Simulation summary

Task: estimate the r2SCAN+rVV10 result for a surface Al atom (bonded to 3 N, and to C of the adsorbate; 1.8 Å below the adsorbate-free surface's top heavy atom) beside reacted GaMe3 (split into C2H6Ga (on Al and F) and CH3 (on Al)) on AlN(0001), with three F for every four top Al atoms (coverage 1.00 per nm²) (remark: the slab has an unscreened polarization field; other products may be lower).
Answer: shortest Al–N bond 1.85 Å, longest Al–N bond 1.87 Å and Al–C bond length to the adsorbate 2.35 Å